Computed values

Task: estimate the vdW-DF2 result for Zr(NEtMe)4 adsorbed on bare Ti(0001) (coverage 0.64 per nm², intact) (remark: at best metastable, as a reacted form is lower in r2SCAN+rVV10).
Answer: shortest Zr(adsorbate)-Ti(surface) bond length 3.05 Å